DFT results

* Nd2PrCs3Te6 (C2/m): r2SCAN+rVV10 mean Bader charge (Cs) 0.76 e, mean Bader charge (Pr) 1.79 e, mean Bader charge (Nd) 1.79 e, mean Bader charge (Te) -1.27 e
* Co2Ag5F12 (C2/m): r2SCAN+U mean Bader basin volume (Ag) 18.2 Å³, mean Bader basin volume (Co) 7.6 Å³, mean Bader basin volume (F) 13.6 Å³
* Ni2CoSb6 (P-31m): r2SCAN elastic constant (C11) 191 GPa, elastic constant (C12) 51.0 GPa, elastic constant (C13) 67.6 GPa, elastic constant (C33) 144 GPa, elastic constant (C44) 91.8 GPa, elastic constant (C15) -14.5 GPa
* ThLiKTe3 (Cmcm): r2SCAN+rVV10 shifted to the HSE06 gap calculated onset above band gap 0.34 eV, onset of direct absorption at 10 per μm 2.78 eV, direct absorption at 589 nm 0.00 per μm, efficiency of an ideal solar cell 0.5 μm thick by direct absorption 11.1 %
* La4Ca2As3N2 (I4/mmm): r2SCAN+rVV10 electrons per atom (filled shells, As 4p) 4.2, band centre from the Fermi level (filled shells, As 4p) -2.37 eV, electrons per atom (filled shells, N 2p) 4.0, band centre from the Fermi level (filled shells, N 2p) -2.78 eV
* NiFeZrSi2 (I-4m2): r2SCAN mean Bader basin volume (Zr) 13.7 Å³, mean Bader basin volume (Fe) 12.8 Å³, mean Bader basin volume (Ni) 13.0 Å³, mean Bader basin volume (Si) 14.5 Å³
* MgYB (Cmcm): r2SCAN (remark: metallic, and in good metals electrons carry most of the heat) bulk over shear modulus 1.32, longitudinal sound speed 5.73 km/s, transverse sound speed 3.52 km/s, mean sound speed 3.88 km/s, Debye temperature 431 K, minimum lattice thermal conductivity 0.99 W/(m K)
* Sc4SrS6 (Cmcm): r2SCAN unscreened plasma energy of free electrons 2.63 eV, least unscreened plasma energy over polarisations 0.83 eV, lowest plasmon 1.52 eV, width of clear window above plasmon 0.00 eV, sunlight absorbed by an opaque piece 67 %, daylight through a 10 nm film 85 %